First-principles data

Task: estimate the TM result for H-type La2Si2O7 (space group P-1) (+1.5% uniaxial strain along [010], other dimensions held).
Answer: computed band gap 4.91 eV

Task: estimate the r2SCAN result for CoWF6 (space group R-3) (on the lattice of CoCrF6).
Answer: largest spin moment on one atom 2.687 μB

Q: What does Stillinger-Weber (force field) give for Zn2Hg3S5 (space group R3m)?
A: The elastic constant C44 is 23.14 GPa, the Poisson's ratio (Hill average) is 0.350, the longitudinal speed of sound in a polycrystal is 4.298 km/s, the transverse speed of sound in a polycrystal is 2.063 km/s and the elastic Debye temperature is 243.3 K.

Task: estimate the HSE06 result for Zr2PdAuGa2 (space group P3m1) (P3m1 order with 50% unlike pairs) (remark: doubtful: it includes the strain energy of another functional's geometry).
Answer: energy relative to the P-3m1 order with 25% unlike pairs 6.848 meV/atom

Task: estimate the r2SCAN result for Zr2La2O7 (space group C2/m) (+3% (001) biaxial strain).
Answer: electron effective mass 0.55 electron masses

Task: estimate the PBEsol result for FeYB (space group P4/nmm) (at a pressure of 4 GPa).
Answer: magnetic moment 0.27 μB per atom

Q: What does r2SCAN give for Au3AsO6 (space group Cmmm)?
A: The density is 9.775 g/cm³, the mean distance to the nearest neighbour is 2.061 Å, the lattice constant a is 7.009 Å, the lattice constant b is 10.33 Å, the lattice constant c is 3.575 Å and the mean distance from the As site to its 8 nearest neighbours is 2.354 Å.

Q: What does vdW-DF2 give for CrLaO4 (space group C2/c)?
A: The computed band gap is 0.00 eV.